r2SCAN meta-GGA gives Pd8Bi2Sb (C2/m) a net moment of 0.00 μB per atom.
HSE06 hybrid DFT gives CdMg7Ag16O32 (I-4) a density of 6.44 g/cm³ and an energy above competing phases of 255 meV/atom.
the RPA on formation and cohesion (on r2SCAN's orbitals) predicts that TaTi5C3 (C2/m) has a cohesive energy by the RPA of 6.49 eV per atom.
RPBE gives Ti2HfN3(10-12) surface (P-3m1) (slab: large) an adsorption energy of O by RPBE of -1.133 eV.
the study of adsorption in HSE06+D4 (starting from r2SCAN's structures) gives Rh2Zr4N(1 1 0) surface (Fd-3m) an adsorption energy of H by HSE06+D4 of -1.223 eV.
r2SCAN meta-GGA gives OsLa4Si5O18 (P1) (no spin) a calculated band gap of 1.37 eV.
r2SCAN+rVV10 gives VSe5 (Cmcm) a volume of 23.9 Å³ per atom.
r2SCAN meta-GGA gives LiMgAlSe3 (P21) a calculated band gap of 3.57 eV.
r2SCAN+rVV10 gives AgCo4Sc5 (P4/mmm) a largest atomic moment of 1.24 μB, a magnetisation of 0.00 T, a size of the spin polarisation at Fermi level of 0.00 % and a lead of parallel spins over the best other order of -11 meV per magnetic atom.
HSE06 hybrid DFT predicts that a neutral O vacancy in Al2Ge2O7 (C2/c) has a change of the net moment by a vacancy of 0.00 μB.
r2SCAN meta-GGA gives γ-brass Zn8Ag5(1 0 0) surface a surface energy of 1.07 J/m².
r2SCAN meta-GGA predicts that Y2Fe3Al (R-3m) (remark: 65% if the elements aren't told apart) has a share of the equilibrium shape on its main form of face of 38 %.
r2SCAN, from the Fermi surface predicts that NbTa5C6 (C2/m) has a mean plasma frequency of 7.12 eV.
r2SCAN meta-GGA predicts that Mg2GeO4 (Fd-3m) (remark: no self-trapped carrier was found) has an electron self-trapping energy of 0.00 eV.
r2SCAN+rVV10 predicts that TaNb2W2 (Cmcm) has a density of 14.43 g/cm³, a cohesive energy of 7.74 eV/atom and a states at Fermi level of 0.87 per eV per atom.
As measured, AlFe3 (Fm-3m) has a density of 6.72 g/cm³ (DO3, listed for Cr-containing AlFe3 (about 5% Cr, minor Mo, Nb, Zr, B)). r2SCAN meta-GGA gives AlFe3 (Fm-3m) a density of 6.67 g/cm³, an energy above competing phases of 46 meV/atom, a cohesive energy of 4.54 eV/atom and a states at Fermi level of 1.13 per eV per atom.
r2SCAN meta-GGA predicts that ilmenite-type TiZnO3 has an energy of the cheapest swap of two unlike atoms of 0.99 eV.
DFT (PBEsol) gives Ni6SiB2 (Immm) a shear modulus of 87 GPa and a Young's modulus of 234 GPa.
r2SCAN meta-GGA gives V2Li6O7(0 1 0) surface (C2/c) (remark: on (010), nearest to Li and O) a barrier to splitting gaseous H2 in r2SCAN of 0.11 eV, a barrier to splitting adsorbed H2 in r2SCAN of 0.23 eV and a transition-state energy for splitting H2 in r2SCAN of 0.11 eV.
HSE06 hybrid DFT gives Mg2InSbO6 (R3) a calculated band gap of 4.06 eV.
r2SCAN meta-GGA gives interstitial Co in Ti2TaC2 (C2/c) a binding energy of one added Co atom of -2.23 eV, a volume that one added Co atom takes up of 10.6 Å³ and a change of the cell's net moment with one Co atom added of 0.00 μB.
r2SCAN meta-GGA gives La2SeF4 (R-3m) a net moment of 0.00 μB per atom.
HSE06+D3 gives CdRbCl3 (Pnma) a calculated band gap of 5.15 eV.
r2SCAN+rVV10 gives HgSnF6 (R-3) a bulk modulus of 32 GPa.
r2SCAN+rVV10 predicts that orthorhombic NbKO3(0 1 1) surface (remark: may be polar) has a surface energy of 1.02 J/m².
r2SCAN meta-GGA predicts that a V_In⁰ center in HfIn2S3 (P2_1/m) (In-rich) has a defect formation energy of 0.36 eV.
r2SCAN meta-GGA predicts that Sn2CuSb3 (Cc) has a bulk modulus of 49 GPa.
r2SCAN+rVV10 predicts that BaC2O2N2 (R-3c) has a shear modulus of 10 GPa and a Young's modulus of 29 GPa.
In experiments on GeSeS (α), the density is 4 g/cm³. HSE06+D3 predicts that GeSeS (P21/c) has a calculated least direct gap of 2.73 eV, a calculated band gap with spin-orbit coupling of 2.71 eV, a density of 3.81 g/cm³ and an energy above competing phases of 23 meV/atom.
r2SCAN+U gives Ti2AlO5 (Cmcm) a bulk modulus of 201 GPa.
r2SCAN meta-GGA predicts that langasite-type NbGa3Sr3Si2O14 has a shear modulus of 50 GPa and a Young's modulus of 129 GPa.
r2SCAN meta-GGA predicts that Ti2SrBaO6 (Fm-3m) has a volume of 12.4 Å³ per atom.